First-principles data

Formula  Symmetry  Case  Theory  Remark  Result
amorphous mixed oxide of indium, gallium and zinc in the atomic proportions 2:1:2  -  In atom (bonded to 5 O at 2.06 to 2.28 Å), pristine, quenched model 4  LAK on r2SCAN geometries  such values missed their lab check, which had only other elements; a learned potential made the glass  ¹¹⁵In NMR quadrupolar coupling parameter C_Q 240 MHz
isolated Ru atom adsorbed on Mo(110) covered by two pseudomorphic Pd overlayers  -  -  transition-state theory on RPBE with r2SCAN+rVV10's prefactor  not checked against measurements; the adatom is metastable, as it's lower once it enters or rearranges the surface; the adatom is partly embedded, or the surface buckles under it; probably depends on the cell's size; the added element's arrangement is assumed  jump rate per path along the easiest diffusion direction at 25 °C 8.1 s⁻¹; jump rate per path along the easiest diffusion direction at 100 °C 1800 s⁻¹; jump rate per path along the easiest diffusion direction at 250 °C 810000 s⁻¹; jump rate per path along the easiest diffusion direction at 400 °C 2.4e+07 s⁻¹
gas-phase dissociative electron attachment e⁻ + SnH2Et → SnH2 + C2H5⁻  -  -  CCSD(T)//ωB97X-D3(BJ)  not checked against measurements  thermochemical threshold E_th(0 K) 1.77 eV
a free-standing (0001) film of 6 cation layers cut from wurtzite (P63mc) ZnO  -  2×2 cell, with 2 × (F⁻ added on the positive face and H⁺ added on the negative face) per 36 Å² cell  r2SCAN+rVV10  not checked against measurements  surface formation energy (mean of both faces, relative to the crystal and free HF at 0 K) 0.46 J/m²; E_rel (refs. bulk P63mc WZ and free HF, 0 K) 85.6 meV per cation
wurtzite BeO  P6_3mc  interstitial As (As_{i}) diffusion, path: the lowest for long-range travel, charge -1  HSE06 hybrid DFT  a rival form or path lies close; not checked against measurements  migration volume (positive if pressure raises the barrier) 1.0 Å^3; strain derivative of the migration barrier for biaxial strain in the (001) plane (tensile positive) -19 meV/%; min. dE_m/dε over orientations (uniaxial stress ∥ [100], tensile ε > 0) -48 meV/%; highest change in migration barrier per unit tensile strain over all orientations, uniaxial stress along [100] 26 meV/%
the reaction Ir(EtCp)(cod)* → Ir(cyclo[CCH2CH2CHCHCH2CH2CH])(EtCp)* + H* on Si-terminated IrSi(011) (axes b < a < c)  -  cod: 1,5-cyclooctadiene  r2SCAN+rVV10//rev-vdW-DF2  the same calculation in rev-vdW-DF2 missed its lab check; the barrier may be too low, as DFT didn't follow the whole path; the barrier may be far too high, as the path may not begin at the reactant's lowest pose  transition-state energy relative to the adsorbed reactant 0.22 eV; transition-state level on the energy profile, with the gas-phase reactant as zero -1.43 eV
neutral Ge atom interacting with a neutral Cs atom in vacuum  -  for the lowest state found, signed by the polarity of the cesium end  scalar-relativistic r2SCAN  -  dipole moment at a separation of 0.7 Å 1.01 D; dipole moment at a separation of 0.8 Å 1.18 D; dipole moment at a separation of 0.9 Å 2.08 D; dipole moment at a separation of 1 Å 2.96 D; dipole moment at a separation of 1.1 Å 3.61 D; dipole moment at a separation of 1.2 Å 4.04 D
the aqueous conversion of [Sn(C5H7O2)(H2O)2]⁺ (seesaw, singlet, ligand bound by 2 carbonyl O) to [Sn(C5H7O2)(H2O)3]⁺ (square pyramidal, singlet, ligand bound by 2 carbonyl O)  -  balanced by liquid water; ligand, in any protonation state: acetylacetonate  ωB97M-V/SMD//B3LYP-D4 with 12 explicit outer waters and a learned potential's vibrations  not checked against measurements; unsure by about 10 kJ/mol  standard-state Gibbs free energy change (25 °C) 4.0 kJ mol⁻¹
amorphous phase of InGaZnO4 (3 K/ps quench)  -  12 O atoms (those within 4 Å of the defect) at an O vacancy holding one H (charge +1; as H on metal; the missing O was bonded to 2 In, 1 Ga and 1 Zn; nearest metals Ga at 1.6 Å, Zn at 2.0 Å, In at 2.2 Å, In at 2.6 Å and Zn at 3.3 Å)  r2SCAN meta-GGA  not checked against measurements; a learned potential made the glass; without the cell's charged background, about 0.2 eV higher per unit of positive charge  initial-state contribution to the mean oxygen 1s binding-energy shift from the same atoms in the absence of the defect 0.20 eV
dissociative electron ionisation of an isolated CCl2I2 molecule into CClI2⁺, atomic chlorine and 2 outgoing electrons  -  -  r2SCAN-D4//ωB97X-D3(BJ)  -  thermochemical threshold E_th(0 K) 10.23 eV
gaseous TaO2⁺  -  singlet, cation of: tantalum dioxide  ωB97X-D3(BJ)  -  net Hirshfeld charge on the Ta atom 1.54 e; Hirshfeld charge per O atom -0.27 e
amorphous In-Ga-Zn oxide (In:Ga:Zn = 3:1:1)  -  O atom (bonded to 3 In and 1 Ga; 3.24 Å from the defect) at interstitial H (charge -1; as a hydroxyl; nearest metals In at 2.4 Å, In at 2.5 Å, In at 2.9 Å, Ga at 2.9 Å and Ga at 3.3 Å)  LAK on r2SCAN geometries  such values missed their lab check; a learned potential made the glass; metals trap two of the electrons, and in HSE06 such forms are almost never as stable as charge +1  ¹⁷O quadrupole coupling C_Q (eQV_zz/h) 2.74 MHz